DFT results

DFT (r2SCAN) gives an O atom (neighbours Ga at 1.92 Å (which has 5 O), In at 2.08 Å (4 O), In at 2.10 Å (4 O); 2.61 Å from the defect) at interstitial H (charge -1; as H on metal; nearest metals Zn at 1.6 Å, In at 2.1 Å, Zn at 2.1 Å, Ga at 3.0 Å and In at 3.2 Å) in low-density a-InGaZnO$_4$ (ρ = 4.75 g/cm³) (remark: such values missed their lab check; a learned potential made the glass; usually not the lowest form at this charge) a ¹⁷O quadrupole coupling constant (C_Q) of 5.12 MHz and a quadrupolar asymmetry parameter η$_Q$ of 0.12.